Simulation summary

[rev-vdW-DF2//r2SCAN+rVV10] amorphous SiO2 film surface with an areal OH density of 4.1/nm², reaction O-[C4H12NSi]* + MoF6 → O-MoF5* + [C4H12NSi]F at a full inhibitor layer of bis(dimethylamino)dimethylsilane (bound by SiMe2(NMe2)2 + H* → SiC4H12N* + C2H7N; 2.1 per nm²), less one molecule per cell,, in-plane cell area 1.45 nm² (remark: not checked against measurements; its electronic state is in doubt; one patch of a glass that a learned potential made; the reference layer relaxed to a lower form; the slab has a lower form): ETS − E(separated reactants) = 1.65 eV, reaction barrier from the adsorbed state = 2.06 eV